Calculations on the gas-phase reaction Si(CH3)3(OCH3) + C6H5OH → Si(CH3)3(OC6H5) + CH3OH (second reactant: a molecular model of a phenolic hydroxyl; surface modeled: an oxidised carbon mask, or a resist) with transition-state theory with Eckart tunneling on PBE0-D3(BJ)//ωB97X-D3(BJ) (remark: not checked against measurements) yield a log10 of the high-pressure-limit rate constant (cm³ molecule⁻¹ s⁻¹) at 100 °C of -32.1, a log10 of the high-pressure-limit rate constant (cm³ molecule⁻¹ s⁻¹) at 200 °C of -28.8, a log10 of the high-pressure-limit rate constant (cm³ molecule⁻¹ s⁻¹) at 300 °C of -26.6 and a log10 of the high-pressure-limit rate constant (cm³ molecule⁻¹ s⁻¹) at 400 °C of -25.1.
Calculations on the reaction BBr3(g) + Si2H6(g) → BBr2SiH3(g) + SiH3Br(g) with transition-state theory with Eckart tunneling on PW6B95-D3(BJ)//ωB97X-D3(BJ) (remark: not checked against measurements) yield a log10 of the high-pressure-limit rate constant (cm³ molecule⁻¹ s⁻¹) at 100 °C of -32.0, a log10 of the high-pressure-limit rate constant (cm³ molecule⁻¹ s⁻¹) at 200 °C of -28.4, a log10 of the high-pressure-limit rate constant (cm³ molecule⁻¹ s⁻¹) at 300 °C of -26.0 and a log10 of the high-pressure-limit rate constant (cm³ molecule⁻¹ s⁻¹) at 400 °C of -24.3.
Calculations on the gas-phase addition MoO2Cl2 + SiH4 → MoO(SiH3)(OH)Cl2 with transition-state theory with Eckart tunneling on CCSD(T)//ωB97X-D3(BJ) (remark: not checked against measurements; may be far slower at low pressure; its basis overbinds saddles with such heavy atoms, so the barrier is probably too low) yield a log10 of the high-pressure-limit rate constant (cm³ molecule⁻¹ s⁻¹) at 100 °C of -37.6, a log10 of the high-pressure-limit rate constant (cm³ molecule⁻¹ s⁻¹) at 200 °C of -32.5, a log10 of the high-pressure-limit rate constant (cm³ molecule⁻¹ s⁻¹) at 300 °C of -29.1 and a log10 of the high-pressure-limit rate constant (cm³ molecule⁻¹ s⁻¹) at 400 °C of -26.7.
With transition-state theory with Eckart tunneling on PW6B95-D3(BJ)//ωB97X-D3(BJ), we obtain for the gas-phase formation of MoH(O)2Cl and Al(CH3)2Cl from MoO2Cl2 and AlH(CH3)2 via ligand exchange (remark: not checked against measurements; in ωB97M-V at 300 °C it's limited by collisions, so only an upper bound; overstated, as the saddle lies below the reactants) a log10 of the high-pressure-limit rate constant (cm³ molecule⁻¹ s⁻¹) at 100 °C of -9.5, a log10 of the high-pressure-limit rate constant (cm³ molecule⁻¹ s⁻¹) at 200 °C of -9.4, a log10 of the high-pressure-limit rate constant (cm³ molecule⁻¹ s⁻¹) at 300 °C of -9.4 and a log10 of the high-pressure-limit rate constant (cm³ molecule⁻¹ s⁻¹) at 400 °C of -9.4.
Calculations on the gas-phase abstraction reaction of O atoms with SiH(CH3)3 to give Si(CH3)3 and OH with transition-state theory with Eckart tunneling on ωB97M-V//ωB97X-D3(BJ) (remark: a lower saddle may exist) yield a log10 of the high-pressure-limit rate constant (cm³ molecule⁻¹ s⁻¹) at 100 °C of -10.6, a log10 of the high-pressure-limit rate constant (cm³ molecule⁻¹ s⁻¹) at 200 °C of -10.7, a log10 of the high-pressure-limit rate constant (cm³ molecule⁻¹ s⁻¹) at 300 °C of -10.7 and a log10 of the high-pressure-limit rate constant (cm³ molecule⁻¹ s⁻¹) at 400 °C of -10.8.
Calculations on the gas-phase reaction CoCp2 + Si(OH)4 → Co(OSi(OH)3)Cp + CpH (second reactant: a molecular model of a silanol, in a model with no Si-H; surface modeled: silica) with transition-state theory with Eckart tunneling on PW6B95-D3(BJ)//ωB97X-D3(BJ) (remark: not checked against measurements; needs a change of spin, so may be far slower) yield a log10 of the high-pressure-limit rate constant (cm³ molecule⁻¹ s⁻¹) at 100 °C on the quartet surface of -22.8, a log10 of the high-pressure-limit rate constant (cm³ molecule⁻¹ s⁻¹) at 200 °C on the quartet surface of -21.0, a log10 of the high-pressure-limit rate constant (cm³ molecule⁻¹ s⁻¹) at 300 °C on the quartet surface of -19.8 and a log10 of the high-pressure-limit rate constant (cm³ molecule⁻¹ s⁻¹) at 400 °C on the quartet surface of -18.9.
With transition-state theory with Eckart tunneling on PBE0-D3(BJ)//ωB97X-D3(BJ), we obtain for the gas-phase addition of SiH2Cl2 to WOCl4 to form W(SiH2ClO)Cl5 (remark: not checked against measurements; may be far slower at low pressure) a log10 of the high-pressure-limit rate constant (cm³ molecule⁻¹ s⁻¹) at 100 °C of -26.8, a log10 of the high-pressure-limit rate constant (cm³ molecule⁻¹ s⁻¹) at 200 °C of -24.4, a log10 of the high-pressure-limit rate constant (cm³ molecule⁻¹ s⁻¹) at 300 °C of -22.7 and a log10 of the high-pressure-limit rate constant (cm³ molecule⁻¹ s⁻¹) at 400 °C of -21.6.
With transition-state theory with Eckart tunneling on PW6B95-D3(BJ)//ωB97X-D3(BJ), we obtain for the gas-phase reaction Hf(CH3O)(MeCp)2(CH3) + HOSiH2OSiH2OH → Hf(OSiH2OSiH2OH)(CH3O)(MeCp)2 + CH4 (second reactant: a molecular model of a pair of neighbouring silanols; surface modeled: silica) (remark: not checked against measurements; a proton relay through the neighboring OH wasn't searched, and can be far lower) a log10 of the high-pressure-limit rate constant (cm³ molecule⁻¹ s⁻¹) at 100 °C of -19.1, a log10 of the high-pressure-limit rate constant (cm³ molecule⁻¹ s⁻¹) at 200 °C of -18.9, a log10 of the high-pressure-limit rate constant (cm³ molecule⁻¹ s⁻¹) at 300 °C of -18.8 and a log10 of the high-pressure-limit rate constant (cm³ molecule⁻¹ s⁻¹) at 400 °C of -18.7.